HSE06@PBE gives the (101) surface of TlSe-type TlS (film thickness 10.2 Å) an ionisation energy of 5.40 eV.
PBEsol predicts that the (100) surface of CsRbSb2S4 (space group C2, No. 5) (film thickness 11.8 Å) has an ionisation energy of 4.66 eV.
SG4 gives a two-dimensional structure of Ge2SeTe (remark: doubtful) an ionisation energy of 3.92 eV.
r2SCAN gives the (11-20) surface of CsPbBiCl6 (space group P312, No. 149) (film thickness 11.0 Å) an ionisation energy of 7.28 eV.
HISS gives the (010) surface of MgCdZn2Se4 (space group Cm, No. 8) (film thickness 8.2 Å) an ionisation energy of 6.79 eV.
r2SCAN+D3(BJ) predicts that a two-dimensional structure of Mo2SSe2Te (space group Cm, No. 8) (4 layers thick) (remark: doubtful) has an ionisation energy of 4.79 eV.
r2SCAN+rVV10 predicts that Co on the Rh site in a sheet of RhAlCl6 (1/4 substitution) has an ionisation energy of 7.27 eV.
sX-LDA gives a two-dimensional structure of Al2Si2P3Br3 (space group P31m, No. 157) (2 layers thick) (remark: doubtful) an ionisation energy of 6.57 eV.